At the CHGNet 0.3.0 (machine-learned potential) level, B2 ruthenium monoaluminide ((111) biaxial strain, ε = +1%) shows a lowest optical phonon frequency at Γ (imaginary shown as negative) of 151.5 cm⁻¹. At the MACE-MPA-0+D3(BJ) (machine-learned potential) level, tetragonal ordered In₀.₂₅Ga₀.₂₅Al₀.₅N (P-42m, #111) (under 5 GPa pressure) shows a lowest optical phonon frequency at Γ (imaginary shown as negative) of 147.2 cm⁻¹. At the PBE+D2 level, aluminium nitride (AlN) (under uniaxial strain of -1% in the [0001] direction) shows a lowest optical phonon frequency at Γ (imaginary shown as negative) of 228.3 cm⁻¹. According to MACE-MPA-0 (machine-learned potential), rhombohedral ordered GeZr₀.₅Ti₀.₅O₃ (R3m, #160) has a lowest optical phonon frequency at Γ (imaginary shown as negative) of 77.25 cm⁻¹. At the PET-OMat-S+D3(BJ) (machine-learned potential) level, rhombohedral ordered AlSe₀.₅S₀.₅ (R3m, #160) shows a lowest optical phonon frequency at Γ (imaginary shown as negative) of -30.37 cm⁻¹. At the PET-MAD-S 1.6 (machine-learned potential) level, hexagonal La₂ZrN₂S₂ (P-6m2, #187) shows a lowest optical phonon frequency at Γ (imaginary shown as negative) of 28.42 cm⁻¹. At the PW91 level, hexagonal TaInO₂ (P-6m2, #187) shows a lowest optical phonon frequency at Γ (imaginary shown as negative) of 35.99 cm⁻¹. At the PBE+D3(BJ) level, orthorhombic ordered W₀.₂₅Mo₀.₇₅S₂ (Pmm2, #25) shows a lowest optical phonon frequency at Γ (imaginary shown as negative) of 33.86 cm⁻¹, an average high-frequency dielectric constant of 12.46 and a polarization-averaged long-wavelength refractive index of 3.530. According to AM05, tetragonal Ga₂AsBi (P-4m2, #115) (-2.25% (110) biaxial strain, out-of-plane dimension fixed) has a lowest optical phonon frequency at Γ (imaginary shown as negative) of 40.05 cm⁻¹. At the PET-OMat-S (machine-learned potential) level, orthorhombic ZrSi₅C₄Ge₂ (Pmm2, #25) shows a lowest optical phonon frequency at Γ (imaginary shown as negative) of 36.11 cm⁻¹. According to GGA-PBEsol, Al2PAs (R3m) (+3% biaxial strain in the (0001) plane, other dimensions held) has a lowest optical phonon frequency at Γ (imaginary shown as negative) of 90.52 cm⁻¹ and an average high-frequency dielectric constant of 9.181. At the MACE-MPA-0+D3(BJ) (machine-learned potential) level, cubic rubidium lead triiodide (Pm-3m, #221) shows a lowest optical phonon frequency at Γ (imaginary shown as negative) of -36.74 cm⁻¹. According to MACE-MPA-0 (machine-learned potential), monoclinic HfZrIrP (Pm, #6) has a lowest optical phonon frequency at Γ (imaginary shown as negative) of 77.60 cm⁻¹. According to PBE+D3(BJ), orthorhombic LiC (Immm, #71) has a lowest optical phonon frequency at Γ (imaginary shown as negative) of 296.4 cm⁻¹. According to PET-OMat-S (machine-learned potential), tetragonal Sr₂MnCrO₆ (P4/mmm, #123) has a lowest optical phonon frequency at Γ (imaginary shown as negative) of 108.5 cm⁻¹. According to GGA-PBE, half-Heusler YPdBi (F-43m) (+2% uniaxial strain along [110]) has a lowest optical phonon frequency at Γ (imaginary shown as negative) of 116.9 cm⁻¹. According to GGA-PBEsol, orthorhombic ordered In₀.₂₅Ga₀.₇₅As (Amm2, #38) ((001) biaxial strain, ε = +4.5%) has a lowest optical phonon frequency at Γ (imaginary shown as negative) of 48.50 cm⁻¹. At the r2SCAN meta-GGA level, cubic AgAu₂Pt (F-43m, #216) shows a lowest optical phonon frequency at Γ (imaginary shown as negative) of 84.23 cm⁻¹. According to MACE-MPA-0+D3(BJ) (machine-learned potential), triclinic Al₂Ge₄O₁₁ (P-1, #2) has a lowest optical phonon frequency at Γ (imaginary shown as negative) of 59.34 cm⁻¹. At the MACE-MPA-0 (machine-learned potential) level, hexagonal TiSn (P6₃/mmc, #194) shows a lowest optical phonon frequency at Γ (imaginary shown as negative) of 46.43 cm⁻¹. According to PET-MAD-S 1.6 (machine-learned potential), rhombohedral ordered In₀.₅Al₀.₅BAs₂ (R3m, #160) has a lowest optical phonon frequency at Γ (imaginary shown as negative) of 42.54 cm⁻¹. According to r2SCAN meta-GGA, an isolated sheet of tin(IV) sulfide (SnS₂) has a lowest optical phonon frequency at Γ (imaginary shown as negative) of 198.6 cm⁻¹. At the MACE-MPA-0 (machine-learned potential) level, tetragonal La₂FeVO₆ (P4/mmm, #123) shows a lowest optical phonon frequency at Γ (imaginary shown as negative) of -96.93 cm⁻¹. According to PET-OMat-S (machine-learned potential), monoclinic ordered Y₃Sc₀.₅In₀.₅N₄ (P2/m, #10) has a lowest optical phonon frequency at Γ (imaginary shown as negative) of 89.85 cm⁻¹. According to GGA-PBE, SrCdF4 (P4/mmm) has a lowest optical phonon frequency at Γ (imaginary shown as negative) of 103.5 cm⁻¹, an average high-frequency dielectric constant of 2.498, a polarization-averaged long-wavelength refractive index of 1.581 and an optical birefringence (extraordinary minus ordinary) of -0.009. According to MACE-MPA-0 (machine-learned potential), hexagonal LiZn₃B (P6/mmm, #191) has a lowest optical phonon frequency at Γ (imaginary shown as negative) of 32.53 cm⁻¹. At the CHGNet 0.3.0 (machine-learned potential) level, hexagonal calcium metal (Ca) (P6₃/mmc, #194) shows a lowest optical phonon frequency at Γ (imaginary shown as negative) of 38.02 cm⁻¹. At the PET-OMat-S (machine-learned potential) level, monoclinic ordered NiGe₀.₅Si₀.₅ (Cm, #8) shows a lowest optical phonon frequency at Γ (imaginary shown as negative) of 92.70 cm⁻¹. According to PET-OMAD-S (machine-learned potential), tetragonal ordered AgGa₀.₅Al₀.₅S₂ (I-4, #82) (+2.4% (001) biaxial strain, out-of-plane dimension fixed) has a lowest optical phonon frequency at Γ (imaginary shown as negative) of 41.86 cm⁻¹. At the MACE-MPA-0 (machine-learned potential) level, VF2 (P42/mnm) (-0.5% biaxial strain in the (001) plane) shows a lowest optical phonon frequency at Γ (imaginary shown as negative) of 61.67 cm⁻¹. According to PET-MAD-S 1.6 (machine-learned potential), rhombohedral ordered Hg₀.₅Zn₀.₅Se (R-3m, #166) has a lowest optical phonon frequency at Γ (imaginary shown as negative) of -73.94 cm⁻¹. At the PET-OMAD-S (machine-learned potential) level, tetragonal K₃BrI₂ (P4/mmm, #123) shows a lowest optical phonon frequency at Γ (imaginary shown as negative) of 24.75 cm⁻¹.